Simulation summary

| formula | space group | case | functional | E_vac − EF [eV] |
|---|---|---|---|---|
| Co3B(010) surface | Pnma | CoB-terminated, with Co beneath | r2SCAN | 4.77 |
| In5YSr4(001) surface | P4/mmm | terminated by half a layer of Sr, with In, Sr, In, Sr and In beneath | r2SCAN | 2.11 |
| GaMg5La6(001) surface | Cmmm | terminated by half a layer of Mg, with 3 La beneath | r2SCAN | 3.13 |
| BaAgZn | P-6m2 | (0001) surface, ending in half a plane of Ba over AgZn | r2SCAN | 2.05 |
| Ir4Ge5(100) surface | P-4c2 | terminated by half a layer of Ge, with Ge and Ge beneath | r2SCAN | 4.88 |
| G-phase Co16Hf6Si7(110) surface | - | terminated by 2 Co, with 2 Hf beneath | r2SCAN | 4.31 |
| MgAgO2(110) surface | Cmmm | O-terminated, with AgMg beneath | r2SCAN | 4.98 |
| InAgTeSe(10-11) surface | R3m | Ag-terminated, with Te beneath | r2SCAN+rVV10 | 5.32 |
| Cu5Ca(10-11) surface | P6/mmm | terminated by half a layer of Cu, with Cu and CaCu2 beneath | r2SCAN | 4.03 |
| Sc4AsS3(101) surface | I4/mmm | ScS-terminated, with ScAs beneath | r2SCAN | 2.90 |
| Al3AgSc4(011) surface | Pmmm | ScAg-terminated, with ScAl beneath | r2SCAN | 3.63 |
| Sc2Te | Pnma | (001) surface, ending in half a plane of Sc over Te, Sc, Te, Sc, Sc, Sc, ScTe, ScTe, Sc, Sc, Sc, Te, Sc, Te, 2 Sc and Te | r2SCAN | 3.57 |
| BaCaSn3 | Cmce | (100) surface, ending in half a plane of Sn over Ba2Sn4 | r2SCAN | 3.68 |
| HfP2(210) surface | Pnma | Hf-terminated, with 2 P beneath | r2SCAN | 4.34 |
| Ir3Mo2B5(010) surface | Imm2 | terminated by half a layer of IrB, with Ir beneath | r2SCAN | 4.90 |
| NiNb4P(001) surface | P4/mcc | terminated by 4 Nb, with NiP beneath | r2SCAN | 4.18 |
| PtO(100) surface | P4_2/mmc | terminated by half a layer of PtO2, with Pt beneath | r2SCAN | 5.80 |
| Mg2CrIr5B2 | P4/mbm | (001) surface, ending in Mg1.5B1.5 (out of Mg2CrB2) over 5 Ir | r2SCAN | 3.73 |
| MoSi2-type FeAl2 | I4/mmm | (001) surface, ending in Al over Fe | r2SCAN | 3.32 |
| AlCu2Se2S(110) surface | Cc | Se-terminated, with Cu beneath | r2SCAN | 5.94 |
| Fe4TiSc(100) surface | F-43m | terminated by 2 Fe, with Ti beneath | r2SCAN | 3.97 |
| AgTi4P6O24(100) surface | P-1 | terminated by O (out of AgO2), with O beneath | r2SCAN | 7.90 |
| ZnSnSbAs | R3m | (10-11) surface, ending in half a plane of Zn over Sb | r2SCAN+rVV10 | 4.54 |
| La2Ni3Ru | R-3m | (10-11) surface, ending in half a plane of Ni over La | r2SCAN | 2.60 |